rhombohedral niobium boride (Nb2B) [R-3m] was studied in r²SCAN, where its E_form equals -0.26 eV atom⁻¹. Within HSE, cubic barium lanthanum tin oxide (BaLaSn2O6) [Fm-3m] is found to have an E_form of -2.15 eV atom⁻¹. Within HSE, Ge5S2Se2Te [R3m] is found to have an E_form of -0.13 eV atom⁻¹. monoclinic Li2S2Se2SiZn [C2] was studied in r²SCAN, where its E_form equals -1.09 eV atom⁻¹. orthorhombic Rb2LiBi intermetallic [Cmcm] was studied in SCAN, where its E_form equals -0.49 eV atom⁻¹. Within GGA-PBEsol, tetragonal ScIrZn2 intermetallic [I4/mmm] is found to have an E_form of -0.54 eV atom⁻¹. Within r²SCAN, tetragonal ordered In0.2Ga0.8P [I-4m2] is found to have an E_form of -0.48 eV atom⁻¹. Within MACE-MPA-0 (machine-learned potential), cubic ordered Sr0.25Ca0.75O [Pm-3m] is found to have an E_form of -3.00 eV atom⁻¹. cubic NbW2Mo intermetallic [Fm-3m] was studied in PET-MAD-S 1.6 (machine-learned potential), where its E_form equals 0.00 eV atom⁻¹. Within r²SCAN+D3(BJ)-ATM, monoclinic sodium lithium tin oxide (Na2Li2SnO4) [C2/m] (remark: doubtful: it includes the strain energy of another functional's geometry) is found to have an E_form of -1.96 eV atom⁻¹. half-Heusler LiMgP was studied in PET-OMAD-S (machine-learned potential), where its E_form equals -0.77 eV atom⁻¹. Pt3S4O2 [R3] was studied in rVV10, where its E_form equals -0.47 eV atom⁻¹.